| Crystal | Symmetry | System | Functional | Remark | Result |
|---|---|---|---|---|---|
| TlZr5 | Cmmm | - | r2SCAN | - | volume per atom 22.9 A^3/atom |
| ZrSnTe4 | Cmc21 | +2.25% uniaxial strain along [010], other dimensions held | HSE06+D3 | - | calculated minimum direct band gap 0.870 eV |
| MnZn13 | C2/m | - | HSEsol | - | magnetic moment per atom 0.20 μ_B/atom |
| S5Se3Ta4 | Cm | Cm atomic arrangement with 58% mixed pairs | HSE06+D3(BJ) | doubtful: it includes the strain energy of another functional's geometry | formation enthalpy -1.09 eV/atom |